{"compound": "CaYPt2", "space_group": "P4/mmm", "system": "+0.75% uniaxial strain along [001]", "method": "MS0", "remark": "doubtful", "mean Fermi velocity ⟨v_F⟩ [10⁵ m/s]": 7.077}
{"compound": "Ag1 Pt2 Zn1", "space_group": "P4/mmm, no. 123", "system": "P = 6 GPa", "method": "SOGGA", "remark": "doubtful", "mean Fermi velocity ⟨v_F⟩ [10⁵ m/s]": 9.348}